Calculated properties

Sc₂BiSe (space group P6₃/mmc)
functional: r2SCAN
phonon-limited resistivity at 300 K: 50.6 μΩ cm

Ta₃GaAl (space group Cmmm)
functional: r2SCAN+rVV10
density: 12.90 g/cm³
energy above competing phases: 15 meV/atom
cohesive energy: 6.63 eV/atom
states at Fermi level: 0.28 per eV per atom

Mg₂Zn₃O₈H₈Br₆ (space group P1̄)
functional: HSE06
calculated least direct gap: 2.38 eV
calculated band gap with spin-orbit coupling: 2.30 eV

rutile NiF₂ (space group P4₂/mnm)
functional: HSE06
highest vibration at Γ, without the longitudinal shift, in HSE06: 526 cm⁻¹
strength of the strongest infrared line in HSE06: 306 km/mol per formula unit
strength per volume of all the infrared lines in HSE06: 19.09 km/mol per Å³
share of the strongest infrared line in the strength of all, in HSE06: 47 %
frequency of the strongest infrared line in HSE06: 421 cm⁻¹

Bi₈Ni₈O₂₃ (space group Pmn2₁)
functional: r2SCAN
largest atomic moment: 1.61 μB
magnetisation: 0.00 T
lead of parallel spins over the best other order: -37 meV per magnetic atom

LiNbIrGa (space group F4̄3m)
functional: HSE06
calculated band gap: 1.00 eV

K₄BaU₃O₁₂ (space group Fmm2)
functional: r2SCAN+rVV10
bulk modulus: 72 GPa

Cr2C (space group Pbcn), (102) surface
functional: r2SCAN
work function: 4.72 eV

Hg₄ZnAs₂I₄ (space group I4̄)
functional: r2SCAN+rVV10
shear modulus: 6 GPa
Young's modulus: 16 GPa

Bi₂Te (space group P3̄m1), start: r²SCAN
functional: G0W0 from r2SCAN
lifetime of electrons at 2 eV by G0W0: 14.7 fs
inelastic mean free path of electrons at 2 eV by G0W0: 9.6 nm
lifetime of holes at 2 eV by G0W0: 18.5 fs
inelastic mean free path of holes at 2 eV by G0W0: 11.1 nm
inelastic mean free path of electrons at 5 eV by G0W0: 1.7 nm

Mg₄GeS₅ (space group R3̄m)
functional: HSE06
calculated band gap: 2.21 eV

Cd₂InAsS₂ (space group Cmc2₁)
functional: r2SCAN+rVV10
energy of formation: -0.62 eV/atom

Gd2Y2HO4TeF (space group I-4m2)
functional: HSE06
volume: 16.2 Å³/atom

Al₂Zr₂GeO₆(BO₃)₂ (space group C2)
functional: r2SCAN
net moment: 0.00 μB/atom

Hf2Ti3GeO12 (space group Pc)
functional: r2SCAN
shear modulus: 89 GPa
Young's modulus: 232 GPa

KTlMoO₄ (space group C2/m), gap: G0W0
functional: the Bethe-Salpeter equation (on r2SCAN's bands)
binding energy of the lowest singlet exciton by the Bethe-Salpeter equation: 1.360 eV
height of the first bright exciton above the lowest singlet: 201 meV
separation of the lowest singlet from the first that isn't dark: 54 meV
total oscillator strength of the first bright exciton: 0.21 per nm³
best-polarised oscillator strength of the first bright exciton: 0.6 per nm³
height of the lowest singlet exciton above the lowest triplet: 463.5 meV